Calculations on NaCaLaF6 [P3, #143] with DFT (r2SCAN) yield a density of 4.40 g/cm³, an energy above competing phases of 1 meV/atom and a cohesive energy of 5.45 eV/atom.
With DFT-PBEsol, we obtain for LaCuGa4Ge2 [P4/mmm, #123] a density of 6.95 g/cm³ and a states at Fermi level of 0.36 per eV per atom.
With DFT (r2SCAN), we obtain for PaAu2Cd [Fm-3m, #225] a density of 14.44 g/cm³, an energy above competing phases of 43 meV/atom, a cohesive energy of 3.97 eV/atom and a states at Fermi level of 0.86 per eV per atom.
Calculations on CaPdSb [Pnma, #62] with DFT-PBE yield a density of 6.44 g/cm³, an energy above competing phases of -116 meV/atom, a cohesive energy of 3.70 eV/atom and a states at Fermi level of 0.49 per eV per atom.
With rev-vdW-DF2, we obtain for NaLaTi2O6 [R32, #155] a density of 5.08 g/cm³ and an energy above competing phases of 0 meV/atom.
With r2SCAN+rVV10, we obtain for CaHSeI [P3m1, #156] a density of 3.52 g/cm³, an energy above competing phases of 42 meV/atom and a cohesive energy of 3.42 eV/atom.
Calculations on LiZn3 [Cmcm, #63] with DFT (r2SCAN) yield a density of 6.05 g/cm³, an energy above competing phases of 40 meV/atom, a cohesive energy of 1.62 eV/atom and a states at Fermi level of 0.22 per eV per atom.
Calculations on Na2ZnGeS4 [I-4, #82] with DFT (r2SCAN) yield a density of 2.85 g/cm³, an energy above competing phases of 11 meV/atom and a cohesive energy of 3.40 eV/atom.
In experiments on CoBe (Pm-3m), the density is 6.307 g/cm³ (X-ray density). With DFT-PBEsol, we obtain for B2 CoBe a density of 6.68 g/cm³ and a states at Fermi level of 0.87 per eV per atom.
In the lab, TiH4As2O9 (α, P21/c) shows a density of 3.34 g/cm³. Calculations on TiH4As2O9 [I4, #79] with DFT (r2SCAN) yield a density of 3.41 g/cm³ and a cohesive energy of 4.38 eV/atom.
With DFT-PBEsol, we obtain for Ti2B2C [P6_3/mmc, #194] a density of 4.77 g/cm³ and a states at Fermi level of 0.10 per eV per atom.
Calculations on Ba2HgCd2Bi3 [Cmcm, #63] with r2SCAN+rVV10 yield a density of 8.41 g/cm³, an energy above competing phases of 52 meV/atom, a cohesive energy of 2.53 eV/atom and a states at Fermi level of 0.28 per eV per atom.
Calculations on Sr2BiCoO6 [P-1] with r2SCAN+U yield a density of 6.79 g/cm³ and an energy above competing phases of 27 meV/atom.
With DFT-PBEsol, we obtain for NaRh2Ge [Fm-3m, #225] a density of 9.02 g/cm³ and a states at Fermi level of 0.33 per eV per atom.
With rev-vdW-DF2, we obtain for CdCN2 [R-3m, #166] a density of 4.77 g/cm³ and an energy above competing phases of 64 meV/atom.
Calculations on Fe2MnGa [P4/mmm] with DFT (r2SCAN) yield a density of 7.78 g/cm³, an energy above competing phases of 24 meV/atom, a cohesive energy of 3.96 eV/atom and a states at Fermi level of 0.57 per eV per atom.